Simulation summary

hydroxylated monoclinic HfO2(-111), with 2.3 terminal OH and 2.3 bridging OH per nm², recoil ejection of OH from the surface, one run with OH recoiling as a unit at an initial 6.542 eV along the outward normal, bound to the surface by 1 O–Hf bond, its O starting 0.57 Å below the uppermost atom, 1.31 nm² supercell at 0 K
functional: r²SCAN molecular dynamics
atomic-sphere magnetic moment of the OH group at t = 6.45 fs: 0.00 μ_B
atomic-sphere magnetic moment of the OH group at t = 13.8 fs: 0.00 μ_B
atomic-sphere magnetic moment of the OH group at t = 22.34 fs: 0.00 μ_B
atomic-sphere magnetic moment of the OH group at t = 31.34 fs: 0.00 μ_B
atomic-sphere magnetic moment of the OH group at t = 41.84 fs: 0.00 μ_B
atomic-sphere magnetic moment of the OH group at t = 53.84 fs: 0.35 μ_B

amorphous SiO2 slab bearing 1.4 free OH groups per square nanometer, recoil ejection of OH from the surface, one run with OH recoiling as a unit at an initial 8.042 eV along the outward normal, bound to the surface by 1 O–Si bond, its O starting 0.11 Å below the uppermost atom, 1.45 nm² supercell at 0 K
functional: r²SCAN molecular dynamics
remark: a learned potential made the glass
atomic-sphere magnetic moment of the OH group at t = 5.78 fs: 0.00 μ_B
atomic-sphere magnetic moment of the OH group at t = 12.34 fs: 0.00 μ_B
atomic-sphere magnetic moment of the OH group at t = 20.22 fs: 0.00 μ_B
atomic-sphere magnetic moment of the OH group at t = 29.21 fs: 0.46 μ_B
atomic-sphere magnetic moment of the OH group at t = 44.21 fs: 0.61 μ_B
atomic-sphere magnetic moment of the OH group at t = 65.21 fs: 0.65 μ_B

β-phase Si3N4(0001) functionalized with 6.0 OH nm⁻² and 6.0 NH nm⁻², recoil ejection of OH from the surface, kick along the outward normal to the group OH as a whole, which has 1 O-Si bond to the surface and whose O is outermost, 1.50 nm² cell at 0 K, one trajectory after a recoil of 7.048 eV
functional: r²SCAN molecular dynamics
atomic-sphere magnetic moment of the OH group at t = 6.14 fs: 0.00 μ_B
atomic-sphere magnetic moment of the OH group at t = 12.84 fs: 0.00 μ_B
atomic-sphere magnetic moment of the OH group at t = 22.07 fs: 0.00 μ_B
atomic-sphere magnetic moment of the OH group at t = 35.57 fs: 0.56 μ_B
atomic-sphere magnetic moment of the OH group at t = 52.07 fs: 0.65 μ_B